Simulation summary

At the r2SCAN meta-GGA level, Sc2ZrRh (P4/mmm) shows a per-atom electron population of the occupied Sc(3d) states of 1.8, a centre of gravity of the occupied Sc 3d states with respect to the Fermi energy of -1.88 eV, a per-atom electron population of the occupied Zr(4d) states of 3.2, a centre of gravity of the occupied Zr 4d states with respect to the Fermi energy of -1.06 eV, a per-atom electron population of the occupied Rh(4d) states of 8.4 and a centre of gravity of the occupied Rh 4d states with respect to the Fermi energy of -2.95 eV. According to r2SCAN meta-GGA, SrZnGe3 (I4mm) has a per-atom electron population of the occupied Zn(3d) states of 9.9, a centre of gravity of the occupied Zn 3d states with respect to the Fermi energy of -7.80 eV, a per-atom electron population of the occupied Ge(4s) states of 1.6, a centre of gravity of the occupied Ge 4s states with respect to the Fermi energy of -8.42 eV, a per-atom electron population of the occupied Ge(4p) states of 3.1 and a centre of gravity of the occupied Ge 4p states with respect to the Fermi energy of -3.35 eV. According to r2SCAN meta-GGA, AlAu4LaSc2 (R-3m, no. 166) has a per-atom electron population of the occupied La(5d) states of 2.1, a centre of gravity of the occupied La 5d states with respect to the Fermi energy of -2.23 eV, a per-atom electron population of the occupied La(4f) states of 0.2, a centre of gravity of the occupied La 4f states with respect to the Fermi energy of -2.07 eV, a per-atom electron population of the occupied Sc(3d) states of 1.9 and a centre of gravity of the occupied Sc 3d states with respect to the Fermi energy of -2.58 eV. According to r2SCAN meta-GGA, HfTeTi2 (Pnma, no. 62) has a per-atom electron population of the occupied Te(5p) states of 4.3 and a centre of gravity of the occupied Te 5p states with respect to the Fermi energy of -5.52 eV. At the r2SCAN meta-GGA level, As2CoNb6 (P-62m, no. 189) shows a per-atom electron population of the occupied As(4p) states of 3.5 and a centre of gravity of the occupied As 4p states with respect to the Fermi energy of -4.89 eV. At the r2SCAN meta-GGA level, Nb5Ni (Cmmm, no. 65) shows a per-atom electron population of the occupied Nb(4d) states of 4.3, a centre of gravity of the occupied Nb 4d states with respect to the Fermi energy of -2.01 eV, a per-atom electron population of the occupied Ni(3d) states of 8.7 and a centre of gravity of the occupied Ni 3d states with respect to the Fermi energy of -2.21 eV. According to r2SCAN meta-GGA, Mo8TaTi3 (Immm, no. 71) has a per-atom electron population of the occupied Ti(3d) states of 2.8, a centre of gravity of the occupied Ti 3d states with respect to the Fermi energy of -1.55 eV, a per-atom electron population of the occupied Ta(5d) states of 3.9, a centre of gravity of the occupied Ta 5d states with respect to the Fermi energy of -2.23 eV, a per-atom electron population of the occupied Mo(4d) states of 5.3 and a centre of gravity of the occupied Mo 4d states with respect to the Fermi energy of -2.16 eV. According to r2SCAN+rVV10, C12H21NO2 (Cc, no. 9) has a per-atom electron population of the occupied N(2p) states of 3.5 and an occupied N 2p band centre relative to the VBM of -2.39 eV. According to r2SCAN meta-GGA, Fe3GaN (R-3m) has a per-atom electron population of the occupied N(2p) states of 4.3 and a centre of gravity of the occupied N 2p states with respect to the Fermi energy of -7.22 eV. At the r2SCAN+rVV10 level, ordered Rb0.5K0.5FeP (P4mm, no. 99) shows a per-atom electron population of the occupied P(3p) states of 4.2 and a centre of gravity of the occupied P 3p states with respect to the Fermi energy of -3.62 eV. At the r2SCAN meta-GGA level, heptascandium decachloride (C2/m, no. 12) shows a per-atom electron population of the occupied Sc(3d) states of 1.7, an occupied Sc 3d band centre relative to the VBM of -2.11 eV, a per-atom electron population of the occupied Cl(3p) states of 5.4 and an occupied Cl 3p band centre relative to the VBM of -5.71 eV. According to r2SCAN+rVV10, C20H11Cl2F3N4 (P-1, no. 2) has a per-atom electron population of the occupied Cl(3p) states of 5.0, an occupied Cl 3p band centre relative to the VBM of -3.94 eV, a per-atom electron population of the occupied F(2p) states of 5.1 and an occupied F 2p band centre relative to the VBM of -6.50 eV. According to r2SCAN meta-GGA, Nb4Ta4V (I4/mmm, no. 139) has a per-atom electron population of the occupied Ta(5d) states of 4.0, a centre of gravity of the occupied Ta 5d states with respect to the Fermi energy of -1.80 eV, a per-atom electron population of the occupied Nb(4d) states of 4.3, a centre of gravity of the occupied Nb 4d states with respect to the Fermi energy of -1.68 eV, a per-atom electron population of the occupied V(3d) states of 3.8 and a centre of gravity of the occupied V 3d states with respect to the Fermi energy of -1.57 eV. According to r2SCAN meta-GGA, SrZrO3 (P4mm) has a per-atom electron population of the occupied Zr(4d) states of 1.8, an occupied Zr 4d band centre relative to the VBM of -2.92 eV, a per-atom electron population of the occupied O(2p) states of 5.1 and an occupied O 2p band centre relative to the VBM of -1.80 eV. At the r2SCAN+U level, H2Mn2O6S (C2/c, no. 15) shows a per-atom electron population of the occupied Mn(3d) states of 5.2, an occupied Mn 3d band centre relative to the VBM of -2.21 eV, a per-atom electron population of the occupied H(1s) states of 0.3, an occupied H 1s band centre relative to the VBM of -6.79 eV, a per-atom electron population of the occupied S(3p) states of 1.2 and an occupied S 3p band centre relative to the VBM of -7.72 eV. At the r2SCAN meta-GGA level, ordered Zr0.5Ti0.5NiCuAl (P-4m2, no. 115) shows a per-atom electron population of the occupied Zr(4d) states of 3.3, a centre of gravity of the occupied Zr 4d states with respect to the Fermi energy of -2.64 eV, a per-atom electron population of the occupied Ti(3d) states of 3.0, a centre of gravity of the occupied Ti 3d states with respect to the Fermi energy of -2.17 eV, a per-atom electron population of the occupied Ni(3d) states of 8.9 and a centre of gravity of the occupied Ni 3d states with respect to the Fermi energy of -2.08 eV. According to r2SCAN meta-GGA, Cu8La6O3P8 (C222, no. 21) has a per-atom electron population of the occupied P(3p) states of 3.9, a centre of gravity of the occupied P 3p states with respect to the Fermi energy of -3.95 eV, a per-atom electron population of the occupied O(2p) states of 4.7 and a centre of gravity of the occupied O 2p states with respect to the Fermi energy of -4.30 eV. According to r2SCAN+rVV10, C2H6NaO3PSe (P21/c, no. 14) has a per-atom electron population of the occupied H(1s) states of 0.7, an occupied H 1s band centre relative to the VBM of -5.37 eV, a per-atom electron population of the occupied C(2p) states of 3.2, an occupied C 2p band centre relative to the VBM of -5.22 eV, a per-atom electron population of the occupied P(3p) states of 1.4 and an occupied P 3p band centre relative to the VBM of -5.55 eV. According to r2SCAN meta-GGA, DyGe3Ni (Cmmm, no. 65) has a per-atom electron population of the occupied Ge(4p) states of 2.8 and a centre of gravity of the occupied Ge 4p states with respect to the Fermi energy of -3.78 eV. According to r2SCAN meta-GGA, Al2CaGe2Sr2 (Immm, no. 71) has a per-atom electron population of the occupied Al(3p) states of 2.5, a centre of gravity of the occupied Al 3p states with respect to the Fermi energy of -2.84 eV, a per-atom electron population of the occupied Ge(4s) states of 1.5, a centre of gravity of the occupied Ge 4s states with respect to the Fermi energy of -8.59 eV, a per-atom electron population of the occupied Ge(4p) states of 3.8 and a centre of gravity of the occupied Ge 4p states with respect to the Fermi energy of -2.23 eV. According to r2SCAN+rVV10, GdSbI6 (C2) has a per-atom electron population of the occupied Gd(5d) states of 1.8, a per-atom electron population of the occupied Gd(4f) states of 7.1, an occupied Gd 4f band centre relative to the VBM of -4.81 eV, a per-atom electron population of the occupied Sb(5s) states of 2.0, an occupied Sb 5s band centre relative to the VBM of -8.03 eV and a per-atom electron population of the occupied Sb(5p) states of 2.4. According to r2SCAN meta-GGA, B4CeCr (Pbam, no. 55) has a per-atom electron population of the occupied Ce(5d) states of 2.4, a centre of gravity of the occupied Ce 5d states with respect to the Fermi energy of -3.94 eV, a per-atom electron population of the occupied Ce(4f) states of 1.0, a centre of gravity of the occupied Ce 4f states with respect to the Fermi energy of -1.27 eV, a per-atom electron population of the occupied Cr(3d) states of 4.9 and a centre of gravity of the occupied Cr 3d states with respect to the Fermi energy of -2.68 eV. At the r2SCAN meta-GGA level, Al2Au5Cu2 (P1, no. 1) shows a per-atom electron population of the occupied Cu(3d) states of 9.8, a centre of gravity of the occupied Cu 3d states with respect to the Fermi energy of -2.73 eV, a per-atom electron population of the occupied Au(5d) states of 9.7, a centre of gravity of the occupied Au 5d states with respect to the Fermi energy of -5.20 eV, a per-atom electron population of the occupied Al(3p) states of 2.5 and a centre of gravity of the occupied Al 3p states with respect to the Fermi energy of -4.59 eV. According to r2SCAN+U, Mn2NbO7P (Cm, no. 8) has a per-atom electron population of the occupied Mn(3d) states of 5.1, an occupied Mn 3d band centre relative to the VBM of -2.34 eV, a per-atom electron population of the occupied Nb(4d) states of 2.6, an occupied Nb 4d band centre relative to the VBM of -4.82 eV, a per-atom electron population of the occupied P(3p) states of 1.0 and an occupied P 3p band centre relative to the VBM of -6.52 eV.